r²SCAN gives MgPoO3 (R-3) a volume of 12.9 Å³ per atom.
Our DFT code (PBEsol) gives Cu: the Cu(111) surface with 2 C and 2 O added, and 1 Cu removed, structure 357b64 an energy from the start of -2.19 eV.
r2SCAN+rVV10 predicts that a (10-1)-oriented Ga2PtIrBa2 surface (P21) has a surface energy of 0.79 J/m².
r²SCAN gives a (001)-oriented NiLa2Sb surface (Pnma) a surface energy of 0.83 J/m².
DD-r2SCANH with spin-orbit coupling predicts that alpha-zinc pyrovanadate has an excess of the least direct gap over the band gap by DD-r2SCANH of 0.11 eV.
r²SCAN predicts that Ni2CsAs2 (I4/mmm) has a density of 5.80 g/cm³, a cohesive energy of 3.60 eV/atom and a states at Fermi level of 0.48 per eV per atom.
VASP (r2SCAN) with the Fermi model predicts that Ge with an initial Ga concentration of 1×10²⁰ cm⁻³ to a depth of 30 nm and a bulk P concentration of 1×10¹⁷ cm⁻³ after 20 s of diffusion at 700 °C has an active dopant at the surface of 10.0 10¹⁹ cm⁻³.
r²SCAN gives SrTaF7 (P21) a formation energy of -3.77 eV per atom.